Calculated properties

Q: What does revM06 give for Na3SeO4H (P-43m)?
A: The theoretical energy gap is 5.87 eV.